{"compound": "monoclinic LaCuTeS", "space_group": "No. 14", "system": "temperature: 300", "method": "Boltzmann equation in PET-MAD, on a structure that the potential relaxed and DFT didn't", "MLIP-BTE fraction of phonon thermal conductivity arising from intermode tunneling at 300 K [%]": 8, "Γ_4ph/Γ_total of heat-carrying modes (300 K, BTE, ML potential) [%]": 8, "phonon mean free path at which the normalized cumulative κL reaches 0.5 (BTE with an MLFF, T = 300 K) [nm]": 22.2}
{"compound": "tetragonal CaTh2N2F4", "space_group": "No. 139", "system": "temperature: 300", "method": "Boltzmann equation in PET-MAD, on a structure that the potential relaxed and DFT didn't", "MLIP-BTE fraction of phonon thermal conductivity arising from intermode tunneling at 300 K [%]": 9, "Γ_4ph/Γ_total of heat-carrying modes (300 K, BTE, ML potential) [%]": 9, "phonon mean free path at which the normalized cumulative κL reaches 0.5 (BTE with an MLFF, T = 300 K) [nm]": 4.4}
{"compound": "tetragonal BaZnAsF", "space_group": "No. 129", "system": "temperature: 300", "method": "Boltzmann equation in PET-MAD, on a structure that the potential relaxed and DFT didn't", "MLIP-BTE fraction of phonon thermal conductivity arising from intermode tunneling at 300 K [%]": 3, "Γ_4ph/Γ_total of heat-carrying modes (300 K, BTE, ML potential) [%]": 7, "phonon mean free path at which the normalized cumulative κL reaches 0.5 (BTE with an MLFF, T = 300 K) [nm]": 20.0}
{"compound": "tetragonal Cs2Cu2TiSe4", "space_group": "No. 132", "system": "temperature: 300", "method": "Boltzmann equation in PET-MAD, on a structure that the potential relaxed and DFT didn't", "MLIP-BTE fraction of phonon thermal conductivity arising from intermode tunneling at 300 K [%]": 10, "Γ_4ph/Γ_total of heat-carrying modes (300 K, BTE, ML potential) [%]": 18, "phonon mean free path at which the normalized cumulative κL reaches 0.5 (BTE with an MLFF, T = 300 K) [nm]": 14.7}